Computed values

PBEsol ΔSCF on r2SCAN+rVV10 geometries gives a Si atom (in C4H12NO3Si; bonded to N and 2 C, and to O of the surface) of the adsorbed product of the step O-SiMe2(NMe2)* + O3 → O-SiMe(NMe2)(CH2-OOOH)* (earlier: SiMe2(NMe2)2 binds at O-H and loses NMe2 as HNMe2) on α-cristobalite SiO2(101) with 4.9 single silanols per nm² (coverage 0.61 per nm²) (remark: not checked against measurements; the product may have lower forms) a core-level Si 2p3/2 binding-energy shift (relative to Si bonded to 2 N and 2 C in gaseous SiMe2(NMe2)2) of 1.20 eV.

HSE06 ΔSCF on r2SCAN+rVV10 geometries gives a Si atom (bonded to 3 H and N, and to O of the surface) of intact adsorbed SiH3(NiPr2) on monoclinic HfO2(-111) hydroxylated to 2.3 bridged and 2.3 terminal OH groups/nm² (surface coverage 0.76 nm⁻²) (remark: not checked against measurements) a core-level Si 2p3/2 binding-energy shift (relative to Si bonded to 3 H and N in gaseous SiH3(NiPr2)) of -0.46 eV.

RPBE ΔSCF on r2SCAN+rVV10 geometries predicts that a Si atom (in Cl4Si2; bonded to 2 Cl and Si, and to 2 Ru of the surface) of reacted Si2Cl6 (split into Cl4Si2 (on O and Ru) and 2 × Cl (on Ru)) on Ru(0001)-p(2×2)-O (θ = 1/4, hcp sites) (surface coverage 0.99 nm⁻²) (remark: not checked against measurements; other products may be lower) has a core-level Si 2p3/2 binding-energy shift (relative to Si bonded to 3 Cl and Si in gaseous Si2Cl6, after adding the adsorbate-free surface's work function) of -3.34 eV.

r2SCAN ΔSCF on r2SCAN+rVV10 geometries predicts that a Si atom (in Cl3Si; bonded to 3 Cl, and to Si of the surface) of reacted SiCl4 (split into Cl3Si (on Si) and Cl (on Si)) on clean Si(100)-p(2×2) with buckled dimers (surface coverage 0.85 nm⁻²) (remark: not checked against measurements; other products may be lower) has a core-level Si 2p3/2 binding-energy shift (relative to Si bonded to 4 Cl in gaseous SiCl4) of -2.83 eV, an initial-state part of the Si 2p3/2 shift (relative to Si bonded to 4 Cl in gaseous SiCl4) of -0.78 eV and a final-state (screening) part of the Si 2p3/2 shift (relative to Si bonded to 4 Cl in gaseous SiCl4) of -2.05 eV.

PBEsol ΔSCF on r2SCAN+rVV10 geometries gives a Si atom (bonded to 4 O, and to Ni of the surface) of intact adsorbed Si(OEt)4 on bare NiAl(110) (coverage 1.08 per nm²) (remark: not checked against measurements; partly dissociated, with a bond stretched by over 18%) a core-level Si 2p3/2 binding-energy shift (relative to Si bonded to 4 O in gaseous Si(OEt)4, after adding the adsorbate-free surface's work function) of -0.91 eV.

PBEsol ΔSCF on r2SCAN+rVV10 geometries gives a Si atom (bonded to N and 3 C; one of 2 alike) of intact adsorbed SiMe3(NHSiMe3) on bare RuAl(110) (coverage 1.00 per nm²) (remark: not checked against measurements; at best metastable, as a reacted form is lower; the hole is probably overscreened in this small cell) a core-level Si 2p3/2 binding-energy shift (relative to Si bonded to N and 3 C in gaseous SiMe3(NHSiMe3), after adding the adsorbate-free surface's work function) of -0.42 eV.

r2SCAN ΔSCF on r2SCAN+rVV10 geometries predicts that a Si atom (bonded to O and 3 C) of intact adsorbed SiMe3(OMe) on clean Cu(111) (surface coverage 1.14 nm⁻²) (remark: not checked against measurements; the hole is probably overscreened in this small cell) has a core-level Si 2p3/2 binding-energy shift (relative to Si bonded to O and 3 C in gaseous SiMe3(OMe), after adding the adsorbate-free surface's work function) of -0.24 eV and a final-state (screening) part of the Si 2p3/2 shift (relative to Si bonded to O and 3 C in gaseous SiMe3(OMe), after adding the adsorbate-free surface's work function) of -1.58 eV.

HSE06 ΔSCF on r2SCAN+rVV10 geometries predicts that a Si atom (in SiH3; bonded to 3 H, and to O of the surface) of reacted SiH4 (split into SiH3 (on O) and H (on Al)) on bare, unpassivated amorphous Al2O3 (surface coverage 0.90 nm⁻²) (remark: not checked against measurements; one small patch, and a learned potential made the glass; other products may be lower) has a core-level Si 2p3/2 binding-energy shift (relative to Si bonded to 4 H in gaseous SiH4) of 0.29 eV.